Computed values

pyrite-type NiS2 (space group Pa-3), Cl substituting for S, 1 in 16
functional: DFT-PBEsol
density of states within about 0.4 eV of the Fermi energy: 0.686 states/eV per atom

Cs2PtCl6 (cesium chloroplatinate) (space group Fm-3m), neutral Li_i, relative to the pure elements, supercell of 36 atoms
functional: r²SCAN+D3(BJ)
remark: doubtful: it includes the strain energy of another functional's geometry
E<sub>form</sub>: -1.50 eV